crystal  symmetry  functional  Re(ε) at 633 nm  imaginary part of the dielectric function at 633 nm
AuLi2Sb  F-43m, No. 216  r2SCAN meta-GGA  9.1  13
AgMgZn2  Pmmn, No. 59  r2SCAN meta-GGA  -12  34
PdSiSr2  Amm2, No. 38  r2SCAN meta-GGA  -0.67  11
GaRu6Zr5  Immm, No. 71  r2SCAN meta-GGA  11  22
CrRhTa2  P4/mmm, No. 123  r2SCAN meta-GGA  2.4  27
AsPt2  P63/mmc, No. 194  r2SCAN meta-GGA  -6.3  23
MgPt3Si4Sr2  P-4m2, No. 115  r2SCAN meta-GGA  -7.3  11
Ga3Pd5Sr2  Ibam, No. 72  r2SCAN meta-GGA  -9.7  13
AuCoPd6  P4/mmm, No. 123  r2SCAN meta-GGA  -14  20
Hf3N6Sc2Ti  C2/m, No. 12  r2SCAN meta-GGA  -8.4  2.8
La4AgGeN  Cmcm  r2SCAN meta-GGA  0.09  14
CaMg3Pd2  P6/mmm, No. 191  r2SCAN meta-GGA  -14  6.6
NaYB12  Fm-3m  r2SCAN meta-GGA  12  0.40
GeRhZr2  Pmc21, No. 26  r2SCAN meta-GGA  1.4  25
CaGeNi  I41md, No. 109  r2SCAN meta-GGA  -5.3  12
Cu3Si2Sr  C2/m, No. 12  r2SCAN meta-GGA  -4.6  13
Cu3Mg2Pd3  Pmmm, No. 47  r2SCAN meta-GGA  -9.5  18
P4PdSr3  Immm, No. 71  r2SCAN meta-GGA  5.7  3.8
AlPdY  Pnma, No. 62  r2SCAN meta-GGA  -2.1  18
Ba2CaPt9  R-3m, No. 166  r2SCAN meta-GGA  -5.7  22
Au4Pd3Zr2  C2/m, No. 12  r2SCAN meta-GGA  8.1  21
Al4Au3La2Si2  Cmmm, No. 65  r2SCAN meta-GGA  -0.11  14
Mo5W3  Im-3m, No. 229  r2SCAN meta-GGA  3.5  26
InMgSn2Sr  I-4m2, No. 119  r2SCAN meta-GGA  2.6  20
Au2Pd4Zn3  C2/m, No. 12  r2SCAN meta-GGA  -8.9  13
CuMgPdZr  F-43m, No. 216  r2SCAN meta-GGA  -0.45  12
BMn4Y  P6/mmm, No. 191  r2SCAN meta-GGA  1.2  19
IrLa6NRh2  R3, No. 146  r2SCAN meta-GGA  4.8  16
AgBa2Bi4Zn3  P-4m2, No. 115  r²SCAN+rVV10  7.6  20
Mg3Sr2Zn  R-3m, No. 166  r2SCAN meta-GGA  -13  6.8
In2LaPdRh  P4/nmm, No. 129  r2SCAN meta-GGA  -5.5  15
Am2O5S2Ti2  I4/mmm, No. 139  r2SCAN meta-GGA  6.5  1.2